First-principles data

PBE0-D3(BJ)/SMD//B3LYP-D4 run on oxidative attack of aqueous H2O2, together with HF, on the Si–Ge bond of the SiGe model cluster Si(GeH3)(OH)2-GeH3, 3 further explicit waters, etchant at 1 mol/L, its parts already together, an alternative to the lowest path found, multistep oxidation (remark: this method missed its lab check; ωB97M-V's barriers for Ge and SiGe are far above those from measured etch rates) finished: largest free energy barrier at 25 °C measured from the reactants or any preceding minimum = 74.9 kJ mol⁻¹
rev-vdW-DF2//r²SCAN+rVV10 run on amorphous Ta2O5 with 4.7 OH per nm², reaction Ru(tmm)(CO)3 → Ru(tmm)(CO)2* + CO (Ru(tmm)(CO)3 = tricarbonyl(trimethylenemethane)ruthenium), 1.27 nm² cell (remark: r2SCAN+rVV10 missed its lab check on barriers; one patch of a glass that a learned potential made; the slab has a lower form) finished: energy barrier with respect to the adsorbed state = 1.63 eV, transition-state energy relative to the separated reactants = 0.89 eV
transition-state theory on rev-vdW-DF2//r²SCAN+rVV10 run on a-WO3 with 4.1 OH/nm² (W native oxide model), reaction MoOCl4 → MoOCl3* + Cl*, 1.46 nm² surface unit cell, gas-phase pressure of 10 Pa (remark: this method missed its lab check on sticking probabilities; one patch of a glass that a learned potential made; the product can fall back, so it assumes a further step that takes 1 s; with estimated vibrations) finished: log10 of the net turnover frequency in s⁻¹ at 150 °C, neglecting competing reactions = -3.3, log10 of the net turnover frequency in s⁻¹ at 250 °C, neglecting competing reactions = -5.4, log10 of the net turnover frequency in s⁻¹ at 350 °C, neglecting competing reactions = -6.8, log10 of the net turnover frequency in s⁻¹ at 450 °C, neglecting competing reactions = -7.8
r²SCAN+rVV10 run on B1-phase AlN with Sc occupying 50% of cation sites, zero external stress, random alloy modelled by one Al24Sc24N48 SQS (remark: this method missed its lab check) finished: ΔE relative to wurtzite = 10.1 meV per formula unit
r2SCAN run on w-GaN:Sb with Sb at 8.33% of cation sites, zero external stress, random alloy modelled by one Ga44Sb4N48 SQS (remark: the same calculation in r2SCAN+rVV10 missed its lab check) finished: electronic dielectric constant in the basal plane = 6.10, ε_∞,∥ = 6.39
HSE06 on r²SCAN geometries run on amorphous In-Ga-Zn-O (In:Ga:Zn = 4:1:1), O atom (bonded to 2 In and 2 Ga; 3.95 Å from the defect) at an O vacancy (charge +2; the missing O was bonded to 3 In and 1 Ga; nearest metals In at 2.2 Å, Ga at 2.2 Å, In at 2.4 Å, In at 2.7 Å and Zn at 3.0 Å) (remark: such values missed their lab check; a learned potential made the glass; includes a lasting rearrangement of the glass) finished: nuclear quadrupole coupling constant C_Q of ¹⁷O = 4.37 MHz
harmonic transition-state theory on rev-vdW-DF2 run on surface reaction CH3CCH_ads → CH2CCH_ads + H_ads on single-crystal W(110) (remark: this method missed its lab check on barriers) finished: log10 k_f(200 °C) in s⁻¹ = 7.0, log10 k_f(300 °C) in s⁻¹ = 8.0, log10 k_f(400 °C) in s⁻¹ = 8.7, base-10 logarithm of the per-site reverse rate constant in s⁻¹ at 300 °C and unit coverages = 8.0, log10 of the reactive sticking coefficient at 300 °C = 0.0
r2SCAN run on F segregated to the coincidence interface between Mo(110) and Si-terminated 3C-SiC(111), 0.84 nm² of interface per solute atom, surface cell ratio 6:5, relative rotation 19.5°, residual SiC strain 2.3% / 0.2% (remark: not checked against measurements; an idealized interface, with no sites tried inside the SiC; includes a transfer of charge that parted faces wouldn't have) finished: surface segregation energy, substitutional solute in bulk Mo to the SiC fracture surface, negative if bound = -6.75 eV
r2SCAN run on Mo (Im-3m), in compression along [111], other stresses relaxed finished: d(Mo–Mo) of the most stretched bond at a compressive strain of 10% = 2.786 Å
HSE06 + Boltzmann transport with a constant mean free path run on BNi4Y (P6/mmm, hexagonal), geometry optimized at the r²SCAN level (remark: the same calculation in r2SCAN missed its lab check; so anisotropic that a polycrystal's value can lie far from the mean) finished: 295 K Hall concentration (unsigned, from the mean Hall coefficient) = 3.50 ×10²² cm⁻³, carrier Hall mobility normalised to a mean free path of 1 nm at 295 K = 1.03 cm²/(V s)
ωB97M(2)//PBE0-D3(BJ) run on gas-phase reaction ZnCl(NHEt) → ZnHCl + HN=CHMe (remark: not checked against measurements) finished: single-step enthalpy barrier at 298 K = 174.8 kJ mol⁻¹
ωB97M-V without VV10//ωB97X-D3(BJ) run on gaseous NI3, name: nitrogen triiodide (remark: not checked against measurements) finished: average static electronic dipole polarizability = 16.8 Å³
r2SCAN run on PbS (lead(II) sulfide) (Fm-3m, cubic), cleavage along the (110) plane, cleaved between atomic layers 2.11 Å apart, each surface terminated by both Pb and S (remark: on a k-mesh that may miss the band edges) finished: theoretical band gap at a rigid opening of 0.15 Å = 0.73 eV, theoretical band gap at a rigid opening of 0.3 Å = 0.74 eV, theoretical band gap at a rigid opening of 0.45 Å = 0.74 eV, theoretical band gap at a rigid opening of 0.6 Å = 0.74 eV, theoretical band gap at a rigid opening of 0.64 Å = 0.74 eV, theoretical band gap at a rigid opening of 0.8 Å = 0.74 eV
r²SCAN on r²SCAN+rVV10 geometries run on amorphous InGaZnO4 surface at a coverage of 6.9 OH per nm², Cl atom (in ClMoO2; bonded to Mo; accepting an H bond from O) of the adsorbed product of the step O-H* + MoO2Cl2 → O-MoO2Cl* + HCl, adsorbate coverage of 0.86 per nm² (remark: one small patch, and a learned potential made the glass; the surface is metastable, as it has a lower form; the product may have lower forms) finished: net Bader charge of the chlorine atom in the ground state = -0.56 e, final-state partial charge on Cl from Bader analysis, including the charge of the core hole = 0.10 e, adsorbate's uptake of Bader electrons in response to core ionisation (overstates the charge transfer) = 0.24
rev-vdW-DF2 run on layer of atomic O on the Rh(111) surface, O at a coverage of 5.3 × 10¹⁸ atoms m⁻² (remark: this method missed its lab check on pure metals) finished: mean adsorption energy per O atom (O taken from gaseous H2O minus H2, negative if exothermic) = 0.28 eV
scalar-relativistic r²SCAN run on an isolated pair of neutral Mn and Zn atoms, lowest electronic state found, the interaction energy over the bare nuclei's repulsion (remark: not checked against measurements) finished: Coulomb screening factor for atoms 0.6 Å apart = 0.0353, Coulomb screening factor for atoms 0.7 Å apart = 0.0237, Coulomb screening factor for atoms 0.8 Å apart = 0.0165, Coulomb screening factor for atoms 0.9 Å apart = 0.0117, Coulomb screening factor for atoms 1 Å apart = 0.00819, Coulomb screening factor for atoms 1.1 Å apart = 0.00577
rev-vdW-DF2//r²SCAN+rVV10 run on Si(111), with one H on each top Si atom, etch step (*Si)SiH2Cl + H2O(g) → *SiH + SiH2Cl(OH)(g) (H2O breaking the last Si-Si back bond), 1.15 nm² cell (remark: r2SCAN+rVV10 missed its lab check on barriers) finished: reaction barrier with respect to the adsorbed reactant = 1.31 eV, transition-state energy relative to the separated reactants = 1.12 eV, backward barrier from the adsorbed product state = 1.90 eV, overall barrier including desorption (largest rise from any state to a later one) = 1.31 eV
CCSD(T)//ωB97X-D3(BJ) run on gas-phase dissociation CdMe → Cd + CH3 (remark: not checked against measurements) finished: D_0 = 0.35 eV
HSE06 on r²SCAN+rVV10 geometries run on w-Al0.67Sc0.33N:Gd with Gd at 16.7% of cation sites, zero external stress, random alloy modelled by one Al24Sc16Gd8N48 SQS (remark: this method missed its lab check; 4f levels left out) finished: theoretical electronic band gap (counting any defect levels) = 3.8 eV
RPBE//r²SCAN+rVV10 run on fivefold site of ScF3(100), reaction Sc* + 3 F* + 3 Al(CH3)3(g) → Sc vacancy + Sc(CH3)3(g) + 3 AlF(CH3)2(g) at a top Sc atom (originally bonded to 5 F), surface area of 1.62 nm² per cell (remark: r2SCAN+rVV10 missed its lab check on which materials etch; the vacancy's form may be peculiar to r2SCAN+rVV10) finished: ΔE_overall per atom removed = 6.37 eV
r²SCAN + T-matrix and Boltzmann transport run on zinc blende aluminum arsenide, Zr_Al center, +1 charge state, 1 × 10²⁰ defects per cm³, excluding phonon scattering by free carriers (remark: this method missed its lab check on dopants that give free carriers) finished: average defect scattering rate of 0.5 THz phonons from mass contrast alone = 0.012 ns⁻¹, average defect scattering rate of 1 THz phonons from mass contrast alone = 0.24 ns⁻¹, average defect scattering rate of 1.5 THz phonons from mass contrast alone = 2.0 ns⁻¹, average defect scattering rate of 2 THz phonons from mass contrast alone = 15 ns⁻¹, average defect scattering rate of 3 THz phonons from mass contrast alone = 37 ns⁻¹, average defect scattering rate of 4 THz phonons from mass contrast alone = 22 ns⁻¹
DD-r²SCAN run on bixbyite indium(III) oxide, Al_In-N_O, most stable geometry for each charge state (remark: not checked against measurements) finished: lowest eigenvalue of the elastic dipole tensor in charge state +1, with the Fermi level at the VBM (positive for lattice expansion) = -15.2 eV, intermediate principal value of the force dipole tensor (elastic dipole, positive for dilation of the crystal) in the +1 charge state, E_F at the valence band top = -8.9 eV, largest eigenvalue of the defect force-dipole tensor at charge +1, with the Fermi level at the valence band edge (positive when the defect expands the lattice) = -5.4 eV
r²SCAN+rVV10 run on free-standing (101) slab of tetragonal (P42/nmc) HfO2 with 5 cation layers, 2 oxygen per 45 Å² of each face exchanged for 2 fluorine apiece, indices for lattice parameters 3.6, 3.6 and 5.2 Å (remark: not checked against measurements; it may have no barrier to the lower form; only metastable; the k-mesh can miss a band edge) finished: ionization energy averaged over both surfaces = 9.23 eV, E_vac − E_CBM averaged over both faces = 3.86 eV, theoretical electronic band gap (counting any surface states) = 5.4 eV
r²SCAN+rVV10 run on single Sb adatom on a freestanding 1T-ZrSe2 monolayer (remark: not checked against measurements) finished: binding energy of the free neutral atom to the sheet (positive if bound) = 0.88 eV